## tetragonal Sr2Ca2AsPBr2 in I4/mmm
HSE results
remark: doubtful: it includes the strain energy of another functional's geometry
mixing enthalpy with respect to P4/mmm SrCaAsBr and P4/mmm SrCaPBr: -0.251 meV atom⁻¹